Computed values

the formation of B(CH2)(CH3)2 and CHF3 from B(CH3)3 and CF3 via gas-phase abstraction was studied in ωB97X-D3(BJ), where its C-H distance (new bond in the second product) equals 1.10 Å, its C-H Mayer bond order (new bond in the second product) equals 0.99 and its Hirshfeld charge on the C in the second product equals 0.21 e.

Within ωB97X-D3(BJ), the reactant complex of the gas-phase abstraction Sn(N(CH3)2)4 + CH3 → Sn(CH3NCH2)(N(CH3)2)3 + CH4 (doublet) is found to have a C-H distance (bond that the reaction breaks) of 1.10 Å, a C-H Mayer bond order (bond that the reaction breaks) of 0.95, a C-H distance (bond that the reaction forms) of 3.02 Å and a C-H Mayer bond order (bond that the reaction forms) of 0.00.